Relaxed structures from a DFT study of Ga on Al's site near the interface of Al2O3 on Al0.25Ga0.75N(0001)

They can include metastable forms and reference structures, such as a clean host or a free molecule. Learned potentials proposed many of the starting structures, and made any amorphous part.

A periodic cell (Al70Ga57H4N75O79), relaxed in HSE06:
285
Lattice="11.4785 0 0 -0.4415 11.47 0 -0.3357 -0.4538 23.5157" pbc="T T T"
N 3.487 0.888 0.017
N 5.572 3.181 0.046
N 2.526 4 0.121
N 10.947 4.796 0.118
N 7.839 5.497 0.073
N 0.797 10.093 0.066
N 0.353 1.684 0.205
N 8.72 2.4 0.159
N 4.707 6.293 0.208
N 6.916 8.595 0.19
N 6.531 0.166 0.322
N 1.731 7.084 0.284
N 10.036 7.846 0.329
N 3.943 9.332 0.256
N 9.111 10.924 0.331
Al 5.169 1.46 0.729
Ga 2.179 2.181 0.725
Ga 7.344 3.72 0.69
Ga 10.473 3.008 0.754
Ga 4.316 4.466 0.769
Ga 1.218 5.256 0.805
Ga 9.568 6.001 0.809
Ga 6.534 6.766 0.782
Al 3.483 7.576 0.849
Ga 2.562 10.626 0.76
Ga 10.952 11.342 0.81
Al 8.279 0.72 0.884
Ga 0.351 8.354 0.854
Ga 8.662 9.095 0.901
Al 5.66 9.838 0.864
N 5.165 1.395 2.674
N 2.148 2.171 2.701
N 10.511 2.971 2.708
N 7.392 3.727 2.69
N 4.31 4.492 2.728
N 6.517 6.8 2.737
N 3.393 7.562 2.736
N 5.655 9.892 2.749
N 2.546 10.67 2.722
N 8.236 0.684 2.762
N 1.234 5.303 2.759
N 9.607 6.014 2.764
N 0.388 8.309 2.795
N 8.719 9.091 2.817
N 10.943 11.372 2.752
Al 6.497 0.184 3.337
Al 3.438 0.933 3.336
Ga 5.633 3.195 3.319
Ga 2.544 3.977 3.344
Ga 3.863 9.368 3.347
Ga 0.36 1.699 3.354
Ga 8.73 2.477 3.353
Ga 10.945 4.748 3.38
Ga 7.827 5.504 3.356
Ga 4.748 6.284 3.351
Al 1.677 7.045 3.374
Ga 10.064 7.807 3.381
Ga 6.948 8.579 3.404
Ga 0.804 10.117 3.397
Ga 9.158 10.89 3.392
N 6.519 0.179 5.239
N 3.402 0.898 5.254
N 0.31 1.722 5.312
N 8.781 2.477 5.312
N 5.643 3.215 5.278
N 2.542 3.977 5.296
N 10.925 4.707 5.34
N 7.809 5.544 5.311
N 4.792 6.314 5.309
N 1.663 7.035 5.273
N 10.034 7.838 5.332
N 3.838 9.388 5.298
N 0.824 10.128 5.343
N 9.17 10.839 5.345
N 6.986 8.562 5.355
Ga 8.284 0.681 5.921
Ga 5.175 1.43 5.897
Ga 2.094 2.193 5.941
Al 10.502 2.958 5.944
Ga 7.413 3.734 5.914
Ga 4.318 4.506 5.888
Ga 1.221 5.254 5.947
Ga 9.603 6.026 5.919
Al 6.529 6.805 5.907
Ga 3.427 7.582 5.911
Ga 0.346 8.327 5.934
Al 8.733 9.085 5.927
Ga 5.631 9.869 5.91
Al 2.55 10.632 5.921
Ga 11.388 -0.08 5.959
N 5.163 1.446 7.848
N 4.271 4.495 7.829
N 6.535 6.806 7.794
N 8.754 9.097 7.822
N 2.571 10.608 7.822
N -0.056 -0.051 7.918
N 8.285 0.707 7.88
N 2.059 2.229 7.919
N 10.5 2.906 7.856
N 7.439 3.701 7.867
N 1.252 5.227 7.924
N 9.62 6.012 7.861
N 3.434 7.622 7.864
N 0.35 8.316 7.883
N 5.589 9.877 7.857
Ga 5.629 3.236 8.435
Ga 4.759 6.298 8.409
Ga 6.964 8.616 8.433
Ga 6.502 0.193 8.498
Ga 3.398 0.925 8.502
Al 0.331 1.69 8.538
Al 8.751 2.45 8.456
Al 2.573 3.971 8.475
Ga 10.909 4.719 8.502
Ga 7.843 5.523 8.464
Ga 1.681 7.054 8.503
Ga 10.059 7.794 8.501
Al 3.862 9.377 8.461
Ga 0.813 10.095 8.529
Ga 9.193 10.885 8.492
N 8.78 2.471 10.34
N 4.771 6.278 10.329
N 5.609 3.271 10.372
N 2.654 3.981 10.387
N 7.815 5.537 10.413
N 10.065 7.761 10.448
N 6.943 8.693 10.367
N 3.865 9.411 10.357
N 9.211 10.88 10.437
N 6.464 0.206 10.462
N 3.373 0.898 10.471
N 0.306 1.682 10.491
N 10.878 4.7 10.473
N 1.697 7.03 10.477
N 0.86 10.046 10.496
Ga 7.409 3.717 10.914
Ga 1.236 5.202 10.889
Ga 5.128 1.516 11.024
Al 10.461 2.934 11.039
Al 4.387 4.561 10.979
Ga 6.505 6.863 10.953
Ga 3.499 7.596 10.968
Ga 8.749 9.104 10.998
Al 5.604 9.903 10.98
Ga 8.286 0.688 11.052
Ga 2.087 2.231 11.062
Ga 0.343 8.257 11.14
Al 2.569 10.603 11.087
Ga -0.063 -0.188 11.163
Ga 9.542 6.013 11.169
H 8.33 0.718 12.592
O 7.344 3.369 12.749
O 4.742 4.761 12.743
O 1.157 4.989 12.719
O 6.598 7.33 12.722
O 5.363 9.891 12.723
O 4.751 2.029 12.846
O 3.879 7.473 12.771
O 9.056 8.943 12.82
O 10.411 2.98 12.866
O 2.658 10.783 12.879
O 1.886 2.435 12.987
O 9.006 6.105 13.006
O 0.229 7.86 13.033
O -0.293 10.696 12.96
Al 5.703 3.391 13.624
Al 8.15 7.632 13.555
Al 8.767 2.853 13.746
Al 0.517 3.56 13.667
Al 5.327 8.28 13.69
Al 3.995 6.03 13.795
Al 0.838 6.371 13.781
Al 4.212 10.732 13.824
Al 3.338 2.178 13.98
Al 10.557 9.166 13.951
Ga 1.156 11.135 14.174
O 8.696 1.284 14.622
O -0.363 5.361 14.6
O 2.412 6.167 14.646
O 5.579 0.391 14.815
O 4.159 3.548 14.844
Al 9.337 5.705 14.793
O 6.965 8.552 14.753
O 5.104 6.771 14.914
O 4.254 9.305 14.861
O 3.15 0.72 15.005
O 9.592 7.6 14.988
O 0.417 0.812 15.083
O 6.696 2.916 15.086
O 9.03 3.955 15.052
O 0.697 9.566 15.125
O 9.469 10.19 15.114
Al 10.152 0.44 15.277
Al 7.062 1.092 15.438
O 0.844 3.357 15.403
O 7.526 5.852 15.528
Al 8.004 9.536 15.838
Al 6.509 7.233 16.007
Al 7.507 4.142 16.183
Al -0.116 4.749 16.33
Al 4.534 0.758 16.354
Al 2.364 6.347 16.415
O 7.289 11.012 16.413
Al 0.544 1.94 16.567
Al 4.359 3.864 16.59
Al 4.034 9.031 16.552
O 2.523 8.098 16.728
O 10.303 1.289 16.792
O 9.749 5.692 16.822
Al 0.977 9.072 16.783
O 0.746 6.152 16.867
Al 9.636 7.469 16.915
O 6.167 1.336 17.035
O 7.98 8.168 16.98
O 3.833 2.269 17.142
O 5.936 4.423 17.235
O 5.309 7.945 17.222
O 3.271 5.114 17.291
O 10.792 8.77 17.317
O 3.96 10.661 17.296
O -0.204 3.419 17.558
O 8.492 3.709 17.671
Al 7.172 0.284 17.933
O 1.509 1.33 18.001
Al 9.608 2.391 17.963
O 1.557 9.796 18.359
Al 9.079 5.247 18.566
O 8.486 1.11 18.662
Al 3.267 2.237 18.815
O 9.716 7.105 18.871
Al 5.061 7.586 18.944
Al 10.274 9.214 18.987
Al 1.521 -0.087 19.098
Al 5.887 4.549 19.056
O 5.901 10.708 19.089
O 2.105 3.593 19.219
Al 2.923 5.223 19.246
O 8.679 10.021 19.225
Al 4.082 10.57 19.212
O -0.636 10.927 19.189
Al 0.277 3.366 19.341
O 4.645 5.923 19.305
O 3.736 8.733 19.265
O 1.678 6.564 19.361
O 3.394 0.523 19.468
O 10.554 2.067 19.487
O 4.786 3.197 19.537
O 10.641 4.841 19.505
Al 1.939 8.366 19.532
Al 9.844 0.396 19.572
O 7.524 5.119 19.582
Al -0.191 6.573 19.7
Al 7.102 9.607 19.732
O 6.483 8.018 19.813
O 0.111 8.427 19.961
O 1.582 -0.349 21.018
O 6.706 2.003 21.231
O 0.542 3.529 21.222
O 3.039 5.04 21.176
O 3.977 10.53 21.191
O 9.283 0.528 21.297
O 2.041 8.587 21.349
O 3.399 2.201 21.428
Al 5.218 2.857 21.422
O 5.784 4.681 21.429
Al 3.177 0.374 21.549
O 8.926 3.766 21.482
Al 7.581 5.044 21.52
O 10.804 6.287 21.462
O 7.226 9.675 21.502
O 8.007 6.843 21.611
O 4.813 7.558 21.603
O 10.014 9.196 21.626
Al 0.469 9.519 21.632
Al 10.584 4.464 21.715
Al 8.322 2.039 21.779
Al 2.235 3.555 21.752
Al 6.614 7.992 21.76
Al 4.46 5.813 21.856
Al 3.663 8.923 21.905
Al 9.617 7.459 22.019
Al 8.738 10.394 22.028
H 0.01 1.209 22.702
H 6.224 -0.308 22.814
H 1.366 6.654 22.781

A periodic cell (Al70Ga57H4N75O79), relaxed in HSE06:
285
Lattice="11.4785 0 0 -0.4415 11.47 0 -0.3357 -0.4538 23.5157" pbc="T T T"
N 3.485 0.886 0.015
N 5.574 3.176 0.038
N 2.522 3.999 0.091
N 10.952 4.784 0.147
N 7.842 5.49 0.071
N 0.801 10.089 0.072
N 0.353 1.681 0.207
N 8.722 2.4 0.164
N 4.708 6.29 0.216
N 6.918 8.595 0.192
N 6.531 0.162 0.322
N 1.731 7.078 0.284
N 10.04 7.841 0.324
N 3.943 9.327 0.254
N 9.115 10.931 0.319
Al 5.168 1.455 0.729
Ga 2.18 2.183 0.719
Ga 7.341 3.717 0.698
Ga 10.474 2.994 0.776
Ga 4.311 4.459 0.761
Ga 1.232 5.25 0.814
Ga 9.566 6.001 0.821
Ga 6.537 6.764 0.786
Ga 2.565 10.623 0.765
Ga 10.954 11.337 0.815
Al 8.278 0.715 0.886
Al 3.482 7.574 0.855
Ga 0.353 8.349 0.858
Ga 8.666 9.1 0.896
Al 5.659 9.834 0.866
N 5.164 1.387 2.671
N 2.146 2.164 2.695
N 10.508 2.961 2.719
N 7.39 3.72 2.69
N 4.306 4.482 2.72
N 6.518 6.791 2.738
N 3.392 7.554 2.738
N 5.653 9.883 2.749
N 2.545 10.661 2.722
N 8.235 0.675 2.761
N 1.235 5.294 2.761
N 9.604 6.007 2.768
N 0.386 8.298 2.795
N 8.719 9.085 2.811
N 10.941 11.363 2.754
Al 6.495 0.175 3.34
Al 3.435 0.924 3.335
Ga 5.63 3.186 3.321
Ga 2.544 3.966 3.35
Ga 0.361 1.688 3.36
Ga 8.724 2.466 3.362
Ga 10.943 4.74 3.387
Ga 7.824 5.495 3.366
Ga 4.746 6.274 3.353
Al 1.676 7.037 3.379
Ga 10.06 7.8 3.388
Ga 6.947 8.572 3.408
Ga 3.862 9.359 3.352
Ga 0.803 10.106 3.4
Ga 9.155 10.882 3.398
N 6.517 0.165 5.238
N 3.398 0.884 5.249
N 0.305 1.707 5.313
N 8.774 2.463 5.316
N 5.639 3.202 5.275
N 2.538 3.963 5.297
N 10.92 4.694 5.342
N 7.804 5.53 5.316
N 4.79 6.3 5.308
N 1.659 7.022 5.274
N 10.027 7.824 5.336
N 3.836 9.373 5.299
N 0.819 10.112 5.341
N 9.164 10.825 5.347
N 6.982 8.548 5.356
Ga 8.278 0.667 5.931
Ga 5.171 1.416 5.896
Ga 2.091 2.177 5.945
Al 10.496 2.944 5.948
Ga 7.407 3.72 5.926
Ga 4.316 4.492 5.892
Ga 9.597 6.012 5.929
Al 6.524 6.792 5.915
Ga 3.424 7.567 5.915
Ga 0.341 8.312 5.94
Al 8.727 9.071 5.936
Ga 5.628 9.857 5.917
Al 2.545 10.617 5.921
Ga 11.382 -0.098 5.962
Ga 1.216 5.24 5.951
N 5.158 1.429 7.839
N 4.267 4.477 7.828
N 6.529 6.789 7.803
N 8.745 9.079 7.83
N 2.562 10.584 7.816
N -0.065 -0.076 7.915
N 8.279 0.691 7.887
N 2.053 2.207 7.916
N 10.49 2.888 7.854
N 7.431 3.683 7.877
N 1.244 5.209 7.921
N 9.61 5.993 7.87
N 3.428 7.602 7.865
N 0.342 8.294 7.886
N 5.584 9.863 7.863
Ga 5.619 3.211 8.447
Ga 4.753 6.279 8.416
Ga 6.954 8.601 8.448
Ga 6.493 0.184 8.511
Ga 3.399 0.899 8.498
Al 0.319 1.666 8.534
Al 8.744 2.433 8.47
Al 2.567 3.953 8.47
Ga 10.902 4.697 8.506
Ga 7.834 5.504 8.482
Ga 1.675 7.034 8.509
Ga 10.051 7.776 8.51
Al 3.855 9.359 8.462
Ga 0.806 10.073 8.533
Ga 9.185 10.866 8.502
N 4.762 6.257 10.334
N 3.371 0.854 10.449
N 8.773 2.454 10.354
N 5.592 3.243 10.377
N 2.646 3.962 10.371
N 7.804 5.514 10.436
N 6.928 8.677 10.384
N 3.856 9.39 10.354
N 9.2 10.854 10.446
N 6.453 0.203 10.467
N 0.286 1.648 10.469
N 10.872 4.672 10.477
N 1.692 7.003 10.482
N 10.052 7.737 10.456
N 0.847 10.013 10.497
Ga 7.387 3.687 10.933
Ga 1.233 5.172 10.889
Ga 2.091 2.187 11.013
Al 10.461 2.902 11.049
Al 4.374 4.534 10.977
Ga 6.491 6.846 10.97
Ga 3.494 7.581 10.968
Ga 8.737 9.082 11.013
Al 5.588 9.906 10.984
Ga 8.273 0.669 11.064
Ga 5.095 1.5 11.086
Al 2.555 10.575 11.09
Ga 9.541 5.985 11.17
Ga 0.333 8.223 11.152
Ga -0.511 11.253 11.168
H 8.343 0.688 12.605
O 4.74 4.739 12.733
O 1.116 4.96 12.721
O 6.581 7.314 12.745
O 5.335 9.947 12.721
O 7.304 3.311 12.757
O 3.897 7.483 12.771
O 9.045 8.905 12.836
O 4.664 1.965 12.886
O 1.842 2.371 12.851
O 10.414 2.956 12.893
O 2.616 10.722 12.882
O 9.045 6.078 13.034
O 0.201 7.777 13.036
O -0.306 10.633 12.962
Al 5.615 3.3 13.631
Al 0.573 3.49 13.638
Al 8.137 7.599 13.568
Al 8.747 2.849 13.743
Al 5.305 8.345 13.683
Al 4.043 6.026 13.773
Al 0.845 6.318 13.806
Al 4.173 10.851 13.831
Al 10.548 9.122 13.968
Al 2.998 2.304 14.226
Ga 1.16 11.014 14.179
O 8.701 1.293 14.643
O 2.444 6.146 14.61
O -0.258 5.199 14.736
O 6.957 8.571 14.744
Al 9.367 5.684 14.803
O 5.619 0.409 14.855
O 4.154 3.593 14.855
O 4.277 9.382 14.853
O 3.188 0.661 15.01
O 8.971 3.978 15.035
O 5.076 6.798 14.951
O 9.612 7.574 15.003
O 0.459 0.693 15.13
O 6.665 2.927 15.102
O 0.664 9.427 15.112
O 9.453 10.204 15.12
O 1.459 3.03 15.154
Al 10.181 0.456 15.283
Al 7.074 1.13 15.461
O 7.538 5.901 15.565
Al 7.971 9.584 15.815
Al 6.493 7.271 16.01
Al 7.462 4.175 16.155
Al 2.489 6.465 16.341
Al 4.561 0.79 16.352
O 7.288 11.044 16.435
Al 0.704 1.984 16.494
Al -0.094 5.122 16.529
Al 4.105 9.125 16.543
Al 4.33 3.905 16.589
O 10.373 1.514 16.685
O 0.772 6.64 16.688
O 2.662 8.162 16.713
Al 0.941 8.814 16.753
O 9.764 5.779 16.852
Al 9.567 7.554 16.928
O 7.94 8.236 16.98
O 6.186 1.386 17.071
O 3.838 2.298 17.139
O 5.91 4.458 17.241
O 5.338 8.002 17.239
O 3.194 5.152 17.276
O 10.72 8.828 17.335
O 4.017 10.714 17.339
O 0.186 3.612 17.359
O 8.51 3.778 17.638
Al 7.15 0.288 17.946
Al 9.512 2.391 17.9
O 1.549 1.354 18.008
O 1.522 9.727 18.326
O 8.504 1.106 18.622
Al 9.057 5.296 18.59
Al 3.287 2.232 18.821
O 9.662 7.126 18.904
Al 5.065 7.611 18.947
Al 1.561 -0.113 19.045
Al 10.296 9.284 18.998
Al 5.878 4.557 19.064
O 5.926 10.721 19.129
Al 0.332 3.423 19.228
Al 2.919 5.26 19.25
Al 4.111 10.578 19.243
O -0.614 10.992 19.172
O 10.563 2.167 19.328
O 2.162 3.607 19.261
O 10.705 4.893 19.326
O 4.638 5.939 19.279
O 1.643 6.575 19.317
O 3.742 8.749 19.302
O 8.704 10.069 19.264
O 3.402 0.511 19.469
O 4.812 3.186 19.543
Al 1.936 8.379 19.531
Al 9.88 0.462 19.559
O 7.52 5.116 19.593
Al -0.226 6.604 19.713
Al 7.131 9.609 19.739
O 6.492 8.028 19.819
O 0.094 8.436 19.977
O 1.595 -0.373 21.005
O 6.726 2.017 21.227
O 0.526 3.553 21.168
O 3.031 5.078 21.175
O 3.985 10.536 21.21
O 9.332 0.577 21.282
O 3.4 2.201 21.418
Al 5.226 2.855 21.425
O 5.779 4.689 21.426
O 10.761 6.244 21.441
O 2.039 8.566 21.352
O 8.948 3.774 21.468
Al 7.58 5.048 21.532
O 7.243 9.686 21.508
Al 3.172 0.372 21.552
O 7.999 6.846 21.615
O 4.82 7.559 21.605
O 10.02 9.201 21.637
Al 0.477 9.516 21.646
Al 2.229 3.566 21.706
Al 8.333 2.055 21.795
Al 10.597 4.439 21.779
Al 6.616 8.003 21.767
Al 4.46 5.82 21.871
Al 3.662 8.92 21.901
Al 9.61 7.459 22.015
Al 8.758 10.42 22.011
H 0.002 1.205 22.704
H 6.223 -0.317 22.814
H 1.378 6.648 22.781

A periodic cell (Al70Ga57H4N75O79, charge -1, net moment 1 μB), relaxed in HSE06:
285
Lattice="11.4785 0 0 -0.4415 11.47 0 -0.3357 -0.4538 23.5157" pbc="T T T"
N 3.489 0.886 0.008
N 5.572 3.181 0.032
N 2.526 4 0.115
N 10.948 4.797 0.113
N 7.84 5.497 0.063
N 0.798 10.093 0.058
N 0.354 1.685 0.196
N 8.72 2.399 0.151
N 4.707 6.293 0.201
N 6.916 8.596 0.183
N 6.532 0.166 0.315
N 1.733 7.084 0.277
N 10.037 7.847 0.323
N 3.945 9.332 0.251
N 9.111 10.924 0.326
Al 5.17 1.46 0.725
Ga 2.179 2.18 0.724
Ga 7.345 3.72 0.688
Ga 10.474 3.007 0.751
Ga 4.316 4.466 0.766
Ga 1.219 5.257 0.804
Ga 9.568 6.002 0.808
Ga 6.535 6.765 0.78
Al 3.483 7.576 0.846
Ga 2.562 10.627 0.759
Ga 10.954 11.343 0.808
Al 8.279 0.72 0.882
Ga 0.353 8.354 0.852
Ga 8.663 9.095 0.899
Al 5.661 9.838 0.862
N 5.166 1.395 2.667
N 2.15 2.17 2.696
N 10.511 2.971 2.702
N 7.392 3.728 2.683
N 4.311 4.492 2.721
N 6.517 6.8 2.732
N 3.394 7.562 2.731
N 5.656 9.892 2.745
N 2.547 10.671 2.717
N 10.943 11.372 2.748
N 8.235 0.684 2.757
N 1.235 5.305 2.754
N 9.606 6.015 2.76
N 0.389 8.309 2.791
N 8.72 9.092 2.813
Al 6.497 0.184 3.336
Al 3.439 0.932 3.334
Ga 5.633 3.195 3.319
Ga 2.545 3.977 3.343
Ga 3.863 9.368 3.347
Ga 0.361 1.699 3.354
Ga 8.73 2.478 3.352
Ga 10.945 4.748 3.379
Ga 7.826 5.504 3.357
Ga 4.748 6.284 3.352
Al 1.678 7.046 3.373
Ga 10.064 7.807 3.382
Ga 6.949 8.579 3.405
Ga 0.805 10.118 3.397
Ga 9.159 10.891 3.393
N 6.521 0.178 5.236
N 3.404 0.897 5.251
N 0.311 1.722 5.311
N 8.782 2.477 5.31
N 5.644 3.214 5.277
N 2.544 3.977 5.295
N 10.926 4.706 5.339
N 7.809 5.544 5.311
N 4.794 6.315 5.309
N 1.664 7.036 5.271
N 10.034 7.838 5.332
N 3.839 9.387 5.297
N 0.825 10.129 5.342
N 9.17 10.838 5.345
N 6.987 8.561 5.354
Ga 8.285 0.681 5.923
Ga 5.176 1.429 5.898
Ga 2.096 2.193 5.942
Al 10.503 2.958 5.944
Ga 7.414 3.733 5.916
Ga 4.319 4.506 5.89
Ga 1.222 5.253 5.948
Ga 9.604 6.026 5.921
Al 6.529 6.805 5.909
Ga 3.428 7.582 5.914
Ga 0.347 8.328 5.936
Al 8.734 9.085 5.929
Ga 5.632 9.869 5.912
Al 2.552 10.632 5.921
Ga 11.388 -0.08 5.961
N 4.272 4.495 7.833
N 6.534 6.806 7.797
N 8.754 9.098 7.825
N 2.572 10.608 7.823
N -0.056 -0.049 7.921
N 8.284 0.707 7.883
N 5.163 1.447 7.852
N 2.059 2.229 7.922
N 10.499 2.905 7.856
N 7.44 3.701 7.871
N 1.254 5.227 7.926
N 9.621 6.012 7.864
N 3.435 7.624 7.868
N 0.351 8.317 7.886
N 5.589 9.877 7.861
Ga 5.63 3.236 8.438
Ga 4.759 6.299 8.411
Ga 6.964 8.617 8.435
Ga 6.503 0.193 8.501
Ga 3.399 0.925 8.504
Al 0.331 1.692 8.539
Al 8.751 2.449 8.457
Al 2.573 3.971 8.478
Ga 10.911 4.718 8.504
Ga 7.845 5.524 8.466
Ga 1.681 7.053 8.507
Ga 10.06 7.794 8.504
Al 3.862 9.378 8.463
Ga 0.814 10.096 8.532
Ga 9.194 10.886 8.494
N 8.781 2.471 10.343
N 4.772 6.278 10.334
N 5.61 3.27 10.378
N 2.657 3.98 10.393
N 7.816 5.537 10.418
N 6.943 8.692 10.372
N 3.867 9.411 10.363
N 9.212 10.879 10.441
N 6.466 0.205 10.469
N 3.375 0.896 10.477
N 0.305 1.683 10.494
N 10.879 4.698 10.479
N 1.697 7.028 10.485
N 10.065 7.762 10.454
N 0.863 10.047 10.502
Ga 7.411 3.717 10.916
Ga 1.237 5.199 10.891
Ga 5.128 1.515 11.029
Al 10.461 2.934 11.039
Al 4.388 4.562 10.981
Ga 6.507 6.863 10.953
Ga 3.498 7.595 10.97
Ga 8.75 9.104 10.999
Al 5.605 9.903 10.981
Ga 8.288 0.688 11.052
Ga 2.087 2.229 11.06
Ga 0.344 8.257 11.144
Al 2.57 10.603 11.091
Ga -0.061 -0.186 11.164
Ga 9.544 6.011 11.173
H 8.333 0.729 12.593
O 4.743 4.761 12.748
O 1.154 4.984 12.726
O 6.595 7.326 12.727
O 5.368 9.885 12.727
O 7.345 3.371 12.756
O 3.878 7.471 12.778
O 9.051 8.945 12.827
O 4.753 2.03 12.856
O 10.412 2.976 12.872
O 2.662 10.785 12.888
O 1.887 2.431 12.993
O 8.999 6.106 13.016
O 0.224 7.863 13.045
O -0.296 10.694 12.967
Al 5.703 3.394 13.625
Al 8.147 7.633 13.556
Al 8.769 2.852 13.746
Al 0.522 3.549 13.665
Al 5.324 8.274 13.69
Al 3.991 6.026 13.799
Al 0.833 6.369 13.781
Al 4.218 10.726 13.822
Al 3.34 2.181 13.984
Al 10.556 9.168 13.95
Ga 1.156 11.14 14.173
O 8.691 1.287 14.629
O -0.368 5.37 14.61
O 2.407 6.167 14.651
O 5.574 0.388 14.818
O 4.155 3.555 14.849
Al 9.332 5.706 14.797
O 6.962 8.549 14.758
O 5.1 6.767 14.92
O 4.254 9.302 14.864
O 3.143 0.733 15.019
O 9.585 7.602 14.997
O 0.412 0.817 15.08
O 6.688 2.917 15.094
O 9.026 3.955 15.055
O 0.698 9.575 15.132
O 9.466 10.19 15.119
Al 10.15 0.44 15.275
Al 7.056 1.092 15.439
O 0.841 3.359 15.405
O 7.522 5.85 15.539
Al 8.002 9.533 15.84
Al 6.505 7.231 16.01
Al 7.503 4.139 16.187
Al -0.119 4.747 16.331
Al 4.527 0.759 16.355
Al 2.359 6.345 16.419
O 7.283 11.009 16.412
Al 0.542 1.938 16.565
Al 4.36 3.865 16.593
Al 4.03 9.029 16.553
O 2.518 8.096 16.731
O 10.301 1.284 16.793
O 9.746 5.693 16.827
Al 0.975 9.077 16.785
O 0.746 6.141 16.884
Al 9.632 7.471 16.916
O 6.163 1.334 17.038
O 7.976 8.17 16.986
O 3.833 2.272 17.149
O 5.935 4.421 17.243
O 5.306 7.944 17.223
O 3.273 5.117 17.293
O 10.792 8.769 17.319
O 3.958 10.66 17.295
O -0.209 3.415 17.555
O 8.491 3.706 17.673
Al 7.171 0.282 17.932
O 1.502 1.327 17.998
Al 9.607 2.389 17.961
O 1.558 9.799 18.358
Al 9.078 5.247 18.566
O 8.484 1.109 18.658
Al 3.276 2.241 18.825
O 9.716 7.111 18.874
Al 5.061 7.586 18.946
Al 10.271 9.209 18.991
Al 1.519 -0.086 19.096
Al 5.888 4.55 19.066
O 5.9 10.706 19.087
O 2.104 3.594 19.211
Al 2.923 5.222 19.244
O 8.676 10.022 19.214
Al 4.081 10.57 19.211
O -0.637 10.923 19.189
Al 0.276 3.365 19.337
O 4.645 5.923 19.305
O 3.735 8.734 19.258
O 1.682 6.564 19.362
O 3.395 0.523 19.462
O 10.553 2.065 19.485
O 4.786 3.197 19.538
O 10.643 4.843 19.496
Al 1.94 8.367 19.53
Al 9.843 0.394 19.567
O 7.527 5.122 19.58
Al -0.188 6.572 19.695
Al 7.103 9.605 19.728
O 6.485 8.017 19.808
O 0.115 8.425 19.957
O 1.583 -0.349 21.012
O 6.709 2.006 21.219
O 0.542 3.531 21.215
O 3.04 5.037 21.17
O 3.977 10.529 21.183
O 9.281 0.526 21.289
O 2.044 8.59 21.344
O 3.395 2.2 21.416
Al 5.22 2.856 21.429
O 5.786 4.683 21.417
Al 3.177 0.373 21.548
O 8.928 3.766 21.474
Al 7.584 5.046 21.522
O 10.805 6.286 21.455
O 7.227 9.675 21.495
O 8.008 6.845 21.604
O 4.813 7.559 21.593
O 10.012 9.197 21.612
Al 0.47 9.519 21.63
Al 10.585 4.464 21.717
Al 8.323 2.039 21.775
Al 2.234 3.555 21.751
Al 6.615 7.992 21.759
Al 4.46 5.813 21.852
Al 3.665 8.924 21.904
Al 9.619 7.459 22.014
Al 8.739 10.395 22.026
H 0.012 1.208 22.692
H 6.225 -0.309 22.807
H 1.366 6.654 22.773
